First-principles data

Crystal; Space group; System; Functional; Result
Mg2GeSiN4; Pc; +1.6% uniaxial strain along [100]; PET-MAD-S 1.6+D3(BJ) (machine-learned potential); volume 11.2 Å³/atom
RuCo2NiSi8; C2/m; at 12 GPa; GGA-PBE; volume 12.7 Å³/atom
TlGaSeTe; R3m; -; PBE+D3(BJ); formation energy -0.22 eV/atom
MoSeTe; P-6m2; +1.5% biaxial strain in the (0001) plane; HSE06 hybrid DFT; theoretical smallest direct gap 0.881 eV